Simulation summary

Crystal	System	Functional	Remark	E_B(O 1s) − ⟨E_B(O 1s, defect-free film)⟩ [eV]
amorphous phase of In-Ga-Zn-O with 2:3:1 cation stoichiometry	O atom (neighbours Ga at 1.88 Å (which has 5 O), Ga at 1.89 Å (4 O), Zn at 2.10 Å (4 O), Zn at 2.12 Å (6 O)), non-defective cell, melt-quench realization 1	HSE06 ΔSCF on r2SCAN geometries	not checked against measurements; a learned potential made the glass	-0.09